Computed values

Crystal & Space group & Theory & Highest polar LO phonon frequency [cm⁻¹] & experiment \\
\hline
Ge2 O7 Yb2 & Fd-3m & r2SCAN and HSE06 & 714 & - \\
MnV5O12 & C2 & r2SCAN+U and HSE06 & 946 & - \\
Be2(BO3)(OH)·H2O & P1 & r2SCAN and r2SCAN+rVV10 & 3634 & - \\
lanthanum phosphide LaP$_5$ & P2$_1$/m & r²SCAN & 473 & - \\
rhombohedral FeF$_3$ & R-3c & r2SCAN+U and HSE06 & 673 & - \\
calcium magnesium zinc fluoride CaMgZnF$_6$ & P-31c & r²SCAN & 550 & - \\
Sr3CaS4 & Cmmm & r2SCAN and r2SCAN+rVV10 & 310 & - \\
Y-CsSnI$_3$ & - & r2SCAN and r2SCAN+rVV10 & 143 & - \\
C4 La1 N8 Rb1 Si1 & I-4 & r²SCAN & 2256 & - \\
As1 O5 Ta1 & P4/n & r²SCAN & 1023 & - \\
K2Sn(OH)6 & R-3 & r²SCAN & 3566 & - \\
As2 P1 & C2/m & r2SCAN and r2SCAN+rVV10 & 387 & - \\
Al6 Ca4 O16 S1 & I-4 & r²SCAN & 1151 & - \\
As1 Cu1 O4 Tl2 & P2$_1$ & r²SCAN & 842 & - \\
ZnO & P63mc & r²SCAN & 561 & ZnO (phase not stated): zone-centre LO phonon = 72 meV (single crystal, 4.2 K, replica spacing in Li-diffused sample, photoluminescence phonon replicas) \\
Y4AgBiS8 & R3m & r2SCAN and r2SCAN+rVV10 & 352 & - \\
Ge1 Mn1 O4 & Cmmm & r2SCAN+U and HSE06 & 826 & - \\
calcium chromium oxide CaCrO$_3$ & Pnma & r2SCAN+U and PBEsol+U & 676 & - \\
ZnPt(CN)4 & P42/mcm & r²SCAN & 2257 & - \\
C$_6$H$_{12}$Li$_2$O$_{12}$S$_2$ & P-1 & r2SCAN and r2SCAN+rVV10 & 3703 & - \\
tin sulfide SnS & Cmc2$_1$ & r2SCAN and r2SCAN+rVV10 & 296 & - \\
Ba2 O8 P2 Pd1 & C2/m & r²SCAN & 1159 & - \\
Mg1 S4 Sb2 & C2/m & r2SCAN and r2SCAN+rVV10 & 360 & - \\
K1 O8 Pr1 S2 & P-1 & r²SCAN & 1257 & - \\
silver molybdenum oxide Ag$_2$MoO$_4$ & Fd-3m & r²SCAN & 861 & - \\
barium gallium oxide BaGa$_4$O$_7$ & C2/c & r²SCAN & 859 & - \\
aluminum telluride AlTe & R3m & r2SCAN and r2SCAN+rVV10 & 438 & - \\
C2 O6 Sr1 Zn1 & R-3 & r²SCAN & 1560 & - \\
defect chalcopyrite CoGa$_2$S$_4$ & - & r2SCAN and PBEsol+U & 385 & - \\
MgTa2O6 & Pmn21 & r²SCAN & 939 & - \\
O9 P3 Sn1 & P312 & r²SCAN & 1352 & - \\
barium palladium selenide Ba$_6$PdSe$_5$ & C2/m & r2SCAN and r2SCAN+rVV10 & 168 & - \\